Calculated properties

A neutral Se-on-Pd antisite (site 2 of 3) in Pd3AgSe6 (R3) (40-atom cell) was studied in DFT-r2SCAN, where its average outward movement of the atoms coordinating the defect site equals 0.112 Å and its maximum host-atom displacement equals 0.148 Å. Within DFT-PBEsol, the neutral point defect Co$_{Ni}$ in L10 CoNi (P4/mmm, tetragonal) (32-atom supercell) is found to have an average outward movement of the atoms coordinating the defect site of -0.004 Å and a maximum host-atom displacement of 0.009 Å. Within DFT-r2SCAN, the neutral point defect Ge$_{N}$ in orthorhombic GeNTa$_3$ (Cmcm, orthorhombic) (30-atom supercell) is found to have an average outward movement of the atoms coordinating the defect site of 0.194 Å and a maximum host-atom displacement of 0.235 Å. The neutral point defect Va$_{O}$ (site 3 of 3) in orthorhombic Al$_2$GeO$_4$ (Ama2, orthorhombic) (42-atom supercell) was studied in DFT-HSE06, where its average outward movement of the atoms coordinating the defect site equals -0.135 Å and its maximum host-atom displacement equals 0.149 Å.